Calculated properties

According to HSE06, BiSbGe2O7 [C2] (remark: doubtful: the cell and its end members may not have kept one structure) has an energy relative to the composition-weighted average of Bi2Ge2O7 and Sb2Ge2O7 in their C2/m forms of -4.090 meV atom⁻¹.